Q: What does r²SCAN+rVV10 give for hexagonal BiPd [P6₃/mmc]?
A: The ρ_calc is 11.75 g/cm^3, the energy relative to competing phases is -44 meV per atom, the cohesive energy (E_coh) is 3.80 eV per atom and the density of states at the Fermi energy is 0.42 per eV per atom.
In the lab, BiPd (P63/mmc) shows a density of 11.88 g/cm³ (sobolevskite, X-ray density).

Task: estimate the r²SCAN+U result for orthorhombic Cu₂AsO₄ [Pnma].
Answer: ρ_calc 5.75 g/cm^3

Task: estimate the r2SCAN result for Gd2AsO2 [P-1].
Answer: ρ_calc 7.09 g/cm^3, energy relative to competing phases 61 meV per atom and cohesive energy (E_coh) 6.21 eV per atom

Task: estimate the r2SCAN result for tetragonal BeB₄ [I4/m].
Answer: ρ_calc 2.80 g/cm^3, energy relative to competing phases 1202 meV per atom, cohesive energy (E_coh) 4.61 eV per atom and density of states at the Fermi energy 0.17 per eV per atom
When BeB4 (tetragonal) is measured, the density is 2.57 g/cm³ (300 K, pycnometric).

Task: estimate the r2SCAN result for trigonal BaGe₂ [P3̄m1].
Answer: ρ_calc 5.60 g/cm^3, energy relative to competing phases 26 meV per atom, cohesive energy (E_coh) 3.87 eV per atom and density of states at the Fermi energy 0.10 per eV per atom
As measured, BaGe2 (orthorhombic BaSi2 type, Pnma) has a density of 5.14 g/cm³.

Task: estimate the r2SCAN result for orthorhombic RuMgGdB₆ [Pbam].
Answer: ρ_calc 6.42 g/cm^3, energy relative to competing phases -72 meV per atom and cohesive energy (E_coh) 6.03 eV per atom

Q: What does r2SCAN give for cubic SnIn₇O₁₂ [Pa3̄]?
A: The ρ_calc is 6.98 g/cm^3, the energy relative to competing phases is 21 meV per atom, the cohesive energy (E_coh) is 4.52 eV per atom and the density of states at the Fermi energy is 0.05 per eV per atom.

Q: What does r2SCAN give for Rb2PbZnS4 [I-42m]?
A: The ρ_calc is 4.38 g/cm^3, the energy relative to competing phases is 89 meV per atom and the cohesive energy (E_coh) is 3.08 eV per atom.

Q: What does r2SCAN give for tetragonal Li₇CN₂ [P4/mmm]?
A: The ρ_calc is 1.02 g/cm^3, the cohesive energy (E_coh) is 3.13 eV per atom and the density of states at the Fermi energy is 0.194 per eV per atom.

Task: estimate the r²SCAN+rVV10 result for triclinic K₁₀SnP₄O₁₆ [P1].
Answer: ρ_calc 2.87 g/cm^3 and cohesive energy (E_coh) 4.72 eV per atom

Task: estimate the r²SCAN+rVV10 result for monoclinic SnPtS₄ [P2/c].
Answer: ρ_calc 5.70 g/cm^3, energy relative to competing phases -3 meV per atom and cohesive energy (E_coh) 4.16 eV per atom

Q: What does r2SCAN give for trigonal Sn₄Ni₅Mn₃ [P3̄m1]?
A: The ρ_calc is 8.67 g/cm^3, the energy relative to competing phases is 61 meV per atom, the cohesive energy (E_coh) is 4.00 eV per atom and the density of states at the Fermi energy is 0.42 per eV per atom.

Q: What does r²SCAN+rVV10 give for tetragonal BeZn₂CdTe₄ [P4̄m2]?
A: The ρ_calc is 5.61 g/cm^3, the energy relative to competing phases is 29 meV per atom and the cohesive energy (E_coh) is 2.79 eV per atom.

Q: What does PBEsol give for orthorhombic Be₂Nb₂MgGe₂ [Immm]?
A: The ρ_calc is 5.99 g/cm^3, the energy relative to competing phases is 191 meV per atom and the density of states at the Fermi energy is 0.40 per eV per atom.

Q: What does r²SCAN+rVV10 give for hexagonal Ag₄Sr₃Ba₃Te₁₄ [P6₃/m]?
A: The ρ_calc is 5.97 g/cm^3, the energy relative to competing phases is 28 meV per atom and the cohesive energy (E_coh) is 3.56 eV per atom.

Task: estimate the r²SCAN+rVV10 result for CdBe2Te3 [P42/mnm].
Answer: ρ_calc 5.23 g/cm^3, energy relative to competing phases 83 meV per atom and cohesive energy (E_coh) 3.17 eV per atom